{"compound": "RbLuO2", "space_group": "P63/mmc", "method": "r2SCAN meta-GGA", "formation energy from the elements [eV atom⁻¹]": -2.95}
{"compound": "Bi2MgO4", "space_group": "P42/mbc, No. 135", "method": "r2SCAN meta-GGA", "r2SCAN electronic dielectric constant": 4.59}
{"compound": "Co4PtB3", "space_group": "I4/mcm, No. 140", "method": "r2SCAN meta-GGA", "modulus of elasticity in shear [GPa]": 75.6, "tensile modulus [GPa]": 205}
{"compound": "Zn7Be24GeTe32", "space_group": "P-43m", "method": "HSEsol", "net magnetic moment μ [μB/atom]": 0.00}
{"compound": "Tb3Pd3Ga8", "space_group": "Imm2", "system": "(100) surface", "method": "RPBE", "H adsorption energy (RPBE) [eV]": -0.24}
{"compound": "PdSn", "space_group": "Pnma", "system": "(111) surface", "method": "r2SCAN meta-GGA", "work function Φ [eV]": 4.51}
{"compound": "CuMg(OH)4", "space_group": "C2/c, No. 15", "method": "r2SCAN+U+rVV10", "modulus of elasticity in shear [GPa]": 19, "tensile modulus [GPa]": 49}
{"compound": "CaBeI4", "space_group": "P21/c", "system": "(011) surface", "method": "r2SCAN+rVV10", "ionization energy [eV]": 6.58}
{"compound": "MoZn4In8Sn3Sb16", "space_group": "P-4m2, No. 115", "method": "r2SCAN+rVV10", "largest atomic magnetic moment [μ_B]": 1.60, "saturation magnetization [T]": 0.00, "E(lowest non-FM order) − E(FM) [meV per magnetic atom]": -7}
{"compound": "Zr3Ni6Al2", "space_group": "Im-3m, No. 229", "system": "ion: Ni, by: vacancy, directions: 1", "method": "r2SCAN (on a learned potential's structures, which DFT didn't relax again where its forces were small, with any size correction from that potential's own relaxations)", "Ni vacancy migration barrier along the lowest-energy path [eV]": 1.20}
{"compound": "TiGe", "space_group": "Fm-3m, No. 225", "method": "r2SCAN meta-GGA", "formation energy from the elements [eV atom⁻¹]": -0.54}
{"compound": "Mn11IrSe12", "space_group": "C2/m, No. 12", "method": "r2SCANh", "V/N [Å³/atom]": 19.8}
{"compound": "Fe5Al4O2N3", "space_group": "P-4m2", "method": "r2SCAN meta-GGA", "modulus of elasticity in shear [GPa]": 67, "tensile modulus [GPa]": 178}
{"compound": "CaThB4C4", "space_group": "P4/mnc, No. 128", "method": "r2SCAN meta-GGA", "V/N [Å³/atom]": 10.9}
{"compound": "Cs2LiAlAsP", "space_group": "Cmce", "method": "r2SCAN+rVV10", "B0 [GPa]": 25}
{"compound": "Zn15Ni13Co2O30(OH)2", "space_group": "Cm", "method": "r2SCAN+U", "modulus of elasticity in shear [GPa]": 77, "tensile modulus [GPa]": 204}
{"compound": "MgHf3N4", "space_group": "Pm-3m, No. 221", "system": "interstitial H atom", "method": "r2SCAN meta-GGA", "interstitial hydrogen binding energy [eV]": -1.71, "relaxation volume Ω_rel of an interstitial hydrogen atom [Å³]": 3.4, "change in total cell magnetisation on addition of one hydrogen atom [μ_B]": 0.00}
{"compound": "YScGa", "space_group": "I4/mmm, No. 139", "method": "r2SCAN meta-GGA", "theoretical density [g/cm^3]": 4.68, "energy above the lowest-energy combination of other phases [meV/atom]": 16, "E_coh [eV atom⁻¹]": 4.22, "DOS at the Fermi level [per eV per atom]": 0.48}
{"compound": "ZnAlPSe", "space_group": "Pmn21, No. 31", "method": "HSE06 hybrid DFT", "calculated bandgap energy [eV]": 2.84}
{"compound": "Zr2Ni2Sn", "space_group": "P4/mbm, No. 127", "method": "r2SCAN meta-GGA", "theoretical density [g/cm^3]": 8.14, "energy above the lowest-energy combination of other phases [meV/atom]": 46, "E_coh [eV atom⁻¹]": 5.38, "DOS at the Fermi level [per eV per atom]": 0.46}
{"compound": "Y3CoRuAu4Si6", "space_group": "I-4m2, No. 119", "method": "r2SCAN meta-GGA", "B0 [GPa]": 141}
{"compound": "Lu2Mg3Pb3", "space_group": "P63/mcm, No. 193", "system": "(0001) surface", "method": "r2SCAN meta-GGA", "surface formation energy [J m⁻²]": 0.74}
{"compound": "LaSmO2I2", "space_group": "Pmma, No. 51", "method": "DD-r2SCANH", "remark": "4f levels left out", "calculated bandgap energy [eV]": 5.67}
{"compound": "Nb2S", "space_group": "Cmcm, No. 63", "method": "r2SCAN+D4", "theoretical density [g/cm^3]": 7.24, "energy above the lowest-energy combination of other phases [meV/atom]": 17, "DOS at the Fermi level [per eV per atom]": 0.37}